Calculated properties

Formula & Space group & Method & Computed smallest direct gap [eV] \\
\hline
RbMgBi & P4/nmm & B1WC & 1.180 \\